Calculated properties

formula, system, theory, remark, log10 of the uptake rate ratio of W(110) to SiO2 at 150 °C, log10 of the uptake rate ratio of W(110) to SiO2 at 250 °C, log10 of the uptake rate ratio of W(110) to SiO2 at 350 °C
bare W(110) versus amorphous SiO2 with 4.1 OH per nm², "initial uptake of W(CO)6 with no inhibitor, precursor at 10 Pa", transition-state theory on rev-vdW-DF2//r2SCAN+rVV10 (no better than guessing on published processes), "this method missed its lab check on sticking probabilities; first steps on ideal surfaces, not a film's selectivity; one patch of a glass that a learned potential made; the slab has a lower form; this approach missed its lab check on selectivity; uptake on W(110) may be too high", 14.0, 12.2, 10.9